First-principles data

According to r2SCAN+rVV10, rutile TiO2 with 1 Sc for Ti and 1 V for Ti in 16 formula units (lowest arrangement found, stress-free, space group Cm) (remark: not checked against measurements) has a largest O displacement magnitude u_max from ideal positions of 0.20 Å.

At the r2SCAN+rVV10 level, a SrTiO3/SrHfO3 superlattice (perovskite structure, (001) orientation) (1/3 cation-layer stacking, stress-free Pc structure) (remark: not checked against measurements) shows a largest O displacement magnitude u_max from ideal positions of 0.50 Å.

According to r2SCAN+rVV10, rutile-phase TiO2 containing 2 La and 1 W in place of Ti atoms per 16 formula units (lowest in energy of the arrangements tried, cell shape and volume relaxed, space group P1) (remark: not checked against measurements; the rutile cell is partly reconstructed; the rutile cell can't hold a distortion that may lower it) has a largest O displacement magnitude u_max from ideal positions of 0.61 Å.